a-HfO2 with an OH site density of 6.7 sites/nm², 1,2,4-triazole adsorbed, surface cell area 1.19 nm²; r²SCAN+rVV10 (remark: one patch of a glass that a learned potential made); shortest distance from the molecule's N to the surface's Hf 2.46 Å; shortest distance from the molecule's H to the surface's O 2.23 Å; net Bader charge of the adsorbed molecule 0.03 e